Computed values

Compound	Space group	Case	Functional	Trapping energy E_trap [eV]	Depth of the level below the bottom of the conduction band [eV]	Structural distortion energy ΔE_dist [eV]	Hopping energy barrier E_hop [eV]
CsPbAsO₄	#11	excess electron self-trapped as a small polaron	r2SCAN meta-GGA	0.65	3.33	2.68	0.65